| formula | system | theory | remark | adsorption energy E_ads (negative = exothermic) [eV] |
|---|---|---|---|---|
| NF3 on hydroxylated α-cristobalite SiO2(101) with 4.9 Q3 silanols per nm² | 0.61 intact molecules per nm² | RPBE-D3//r²SCAN+rVV10 | the same calculation in r2SCAN+rVV10 missed its lab check | -0.11 |